When a free-standing (110) slab of polar orthorhombic (Pca21) ZrO2 with 8 cation layers (polar axis c, with 3 × (O added as a peroxide) on each face per 37 Å² cell) is calculated with r2SCAN+rVV10 (remark: not checked against measurements; the k-mesh can miss a band edge), the electron affinity from the bulk CBM, averaged over both surfaces is 3.70 eV. We ran r2SCAN+rVV10 on a free-standing (110) film of 6 cation layers cut from tetragonal (P42/nmc) Hf0.5Zr0.5O2 (indexed on a 3.6 × 3.6 × 5.2 Å cell, Hf and Zr in alternate planes, with 1 × (O replaced by NH) on each face per 26 Å² cell) (remark: not checked against measurements; it may have no barrier to the lower form; sensitive to the arrangement of H; only metastable; the k-mesh can miss a band edge) and found that its electron affinity from the bulk CBM, averaged over both surfaces is 2.21 eV. We ran one-shot HSE06 on r2SCAN+rVV10 orbitals and geometries on a free-standing (100) film of 6 cation layers cut from antipolar orthorhombic (Pbca) HfO2 (indexed on a 10.0 × 5.2 × 5.0 Å cell, at +1.5% biaxial strain, bare) (remark: not checked against measurements; it may have no barrier to the lower form; only metastable; the k-mesh can miss a band edge) and found that its electron affinity from the bulk CBM, averaged over both surfaces is 2.67 eV. We ran r2SCAN+rVV10 on a free-standing (112)-oriented anatase TiO2 film (I41/amd, 3 cation layers thick) (bare) (remark: not checked against measurements; the k-mesh can miss a band edge) and found that its electron affinity from the bulk CBM, averaged over both surfaces is 5.65 eV.